Calculated properties

* monoclinic-phase HfO₂(001) capacitor with TaC(001) electrodes, C atom (bonded to 6 Ta at 2.21 to 2.27 Å; 4.4 Å into the electrode from the electrode's outer plane) in a stack: PBEsol ΔSCF on r2SCAN geometries (remark: atoms' shifts narrowly missed their lab check; one small model of the interface) E_B(C 1s) relative to E_F, calibrated to one measured peak 283.34 eV, relative C 1s binding energy (mean line inside the electrode set to zero) 0.00 eV, initial-state contribution to the C 1s core-level shift relative to the mean line inside the electrode 0.00 eV, C 1s final-state shift (screening part only) relative to the electrode-interior mean 0.00 eV